Computed values

4H-SiC, complex formed by chlorine on the carbon site and aluminum on the silicon site, 4H polytype, charge -1, spin 1/2, on the hexagonal site of C and the quasi-cubic site of Si, about C1 symmetry, nucleus: Si with 3 C at 1.83 to 1.84 Å, 1 Cl at 2.47 Å and 1 Si at 2.63 Å, with the most spin
functional: r2SCAN on HSE06 geometries
remark: the isotropic part lacks core polarization
isotropic ²⁹Si hyperfine coupling a: -146 MHz
axial ²⁹Si hyperfine coupling b (A∥ = a + 2b): -44.3 MHz

diamond cubic Si in #227, complex formed by an interstitial nitrogen atom and a substitutional bismuth impurity, charge +1, spin 1/2, about Cs symmetry, nucleus: Si with 1 N at 1.73 Å and 3 Si at 2.30 to 2.56 Å, with the most spin
functional: DFT-HSE06
remark: sensitive to the k-mesh; the isotropic part lacks core polarization
isotropic ²⁹Si hyperfine coupling a: -115 MHz
axial ²⁹Si hyperfine coupling b (A∥ = a + 2b): -41.4 MHz